Cr2AgCu in P4/mmm by PBEsol+DMFT → maximum long-time d-shell magnetic moment in the paramagnetic phase 3.899 Bohr magnetons, max. d-shell μ_inst 4.059 Bohr magnetons